At the DLPNO-CCSD(T)/CBS//B3LYP-D4 plus ωB97M-V/SMD solvation level, solution-phase oxidation of the Si-Si linkage of SiH3-SiH3 (a molecular cluster representing silicon) by HO2⁻ in water (stepwise oxidation mechanism, 2 additional explicit waters, etchant concentration 1 mol/L) (remark: this method missed its lab check; the change with temperature is unreliable) shows a log10(k_Eyring/s⁻¹) per bond at 80 °C with 1 mol/L etchant of 4.3.